At the r²SCAN level, copper niobium sulfide (CuNbS₃) (Pnma, no. 62) shows an enthalpy of formation of -0.9 eV per atom.

At the r2SCAN+rVV10 level, Sc₄Ge₇Cl (Cmcm, no. 63) shows an enthalpy of formation of -0.8 eV per atom.

At the HSE level, Ba₃AlTa₂NbO₁₂ (C2/m, no. 12) shows an enthalpy of formation of -3.0 eV per atom.

At the r2SCANh level, Na2MoO4 (Fd-3m) shows an enthalpy of formation of -2.2 eV per atom. Experimentally, it has a formation enthalpy of -368 kcal/mol (298 K).